tetragonal Fe2KP4 in I4/mmm | r2SCAN meta-GGA | ρ 3.87 g/cm³ | energy above the lowest-energy combination of other phases 162 meV atom⁻¹ | cohesive energy E_c 3.72 eV per atom | total DOS at the Fermi energy 0.40 per eV per atom
In2AlAsSe3 in Cm | r2SCAN+rVV10 | ρ 4.96 g/cm³ | energy above the lowest-energy combination of other phases 34 meV atom⁻¹ | cohesive energy E_c 3.56 eV per atom
cubic Be2V in Fd-3m | r2SCAN meta-GGA | ρ 3.96 g/cm³ | cohesive energy E_c 4.34 eV per atom | total DOS at the Fermi energy 0.531 per eV per atom [expt.: Be2V (P63/mmc): density = 3.8 g/cm³]
cubic Fe3Rh4Sn4Ti4 in P-43m | r2SCAN meta-GGA | ρ 8.66 g/cm³ | energy above the lowest-energy combination of other phases 35 meV atom⁻¹ | cohesive energy E_c 5.03 eV per atom | total DOS at the Fermi energy 0.47 per eV per atom
monoclinic GaNbO3 in P21/m | r2SCAN meta-GGA | ρ 4.29 g/cm³ | energy above the lowest-energy combination of other phases 169 meV atom⁻¹ | cohesive energy E_c 5.77 eV per atom | total DOS at the Fermi energy 0.08 per eV per atom
Sr3ZrSe5 in C2/m | r2SCAN meta-GGA | ρ 4.32 g/cm³ | energy above the lowest-energy combination of other phases 29 meV atom⁻¹ | cohesive energy E_c 4.72 eV per atom
Sr4MgPdSi2 in I4/mcm | r2SCAN meta-GGA | ρ 4.10 g/cm³ | energy above the lowest-energy combination of other phases 59 meV atom⁻¹ | cohesive energy E_c 3.26 eV per atom | total DOS at the Fermi energy 0.17 per eV per atom
monoclinic AgS6Sb2Ta in Cc | r2SCAN+rVV10 | ρ 5.17 g/cm³ | energy above the lowest-energy combination of other phases 21 meV atom⁻¹ | cohesive energy E_c 4.10 eV per atom
Ca2GaSnN3 in P21/c | r2SCAN meta-GGA | ρ 4.96 g/cm³ | energy above the lowest-energy combination of other phases 43 meV atom⁻¹ | cohesive energy E_c 4.25 eV per atom
trigonal BiCl6CsMn in P312 | r2SCAN+U+rVV10 | ρ 3.28 g/cm³ | energy above the lowest-energy combination of other phases 38 meV atom⁻¹
Ca3Y2Sb4 in Pnma | r2SCAN meta-GGA | ρ 4.84 g/cm³ | energy above the lowest-energy combination of other phases 36 meV atom⁻¹ | cohesive energy E_c 4.02 eV per atom
triclinic O5Sr3Zr in P1 | r2SCAN meta-GGA | ρ 4.97 g/cm³ | energy above the lowest-energy combination of other phases 49 meV atom⁻¹ | cohesive energy E_c 6.08 eV per atom
orthorhombic N4Sc2Sn3 in Pmm2 | r2SCAN+rVV10 | ρ 4.24 g/cm³ | energy above the lowest-energy combination of other phases 75 meV atom⁻¹ | cohesive energy E_c 5.16 eV per atom | total DOS at the Fermi energy 0.09 per eV per atom
tetragonal Ge3W4 in P4/nmm | r2SCAN meta-GGA | ρ 14.79 g/cm³ | energy above the lowest-energy combination of other phases 96 meV atom⁻¹ | cohesive energy E_c 6.12 eV per atom | total DOS at the Fermi energy 0.21 per eV per atom
orthorhombic P4Ru3Y in Cmcm | r2SCAN+rVV10 | ρ 6.87 g/cm³ | energy above the lowest-energy combination of other phases 355 meV atom⁻¹ | cohesive energy E_c 5.45 eV per atom | total DOS at the Fermi energy 0.36 per eV per atom
MoAgAsS in P-6m2 | r2SCAN+rVV10 | ρ 7.11 g/cm³ | cohesive energy E_c 4.14 eV per atom | total DOS at the Fermi energy 0.492 per eV per atom
tetragonal GaIr2Mo in I4/mmm | DFT (PBEsol) | ρ 15.93 g/cm³ | energy above the lowest-energy combination of other phases 184 meV atom⁻¹ | total DOS at the Fermi energy 0.92 per eV per atom
Ta3Pt4C in P-1 | r2SCAN meta-GGA | ρ 18.62 g/cm³ | energy above the lowest-energy combination of other phases 147 meV atom⁻¹ | cohesive energy E_c 7.41 eV per atom | total DOS at the Fermi energy 0.48 per eV per atom
monoclinic ClSV in C2/m | r2SCAN+rVV10 | ρ 3.31 g/cm³ | energy above the lowest-energy combination of other phases -1 meV atom⁻¹ | cohesive energy E_c 4.56 eV per atom
tetragonal Bi2SnTe5 in P4/mmm | r2SCAN+rVV10 | ρ 7.76 g/cm³ | energy above the lowest-energy combination of other phases 176 meV atom⁻¹ | cohesive energy E_c 2.70 eV per atom | total DOS at the Fermi energy 0.48 per eV per atom
tetragonal K6MgSi8 in I-42m | r2SCAN meta-GGA | ρ 1.67 g/cm³ | energy above the lowest-energy combination of other phases 135 meV atom⁻¹ | cohesive energy E_c 2.95 eV per atom
Ca4ZrO6 in R-3c, no spin | r2SCAN meta-GGA | ρ 3.82 g/cm³ | cohesive energy E_c 6.08 eV per atom
orthorhombic Cd2O5Sc2 in Pbam | r2SCAN+rVV10 | ρ 6.01 g/cm³ | energy above the lowest-energy combination of other phases 54 meV atom⁻¹ | cohesive energy E_c 5.52 eV per atom
tetragonal Mo2O6Sb in P42/mnm | r2SCAN+U | ρ 6.40 g/cm³